Simulation summary

non-crystalline Sb34Se66 by r²SCAN+rVV10 → Born effective charge averaged over Sb atoms 3.06 e, Born effective charge averaged over Se atoms -1.58 e
non-crystalline Sb21Se79 by r²SCAN+rVV10 → Born effective charge averaged over Sb atoms 2.66 e, Born effective charge averaged over Se atoms -0.70 e